Computed values

## PtGeS4 (C2/m)
r²SCAN+rVV10 results
shear modulus G: 32.2 GPa
elastic modulus (E): 78.8 GPa
Poisson's ratio ν: 0.22
calculated density: 5.61 g/cc
bulk modulus: 32.0 GPa
universal anisotropy: 5.9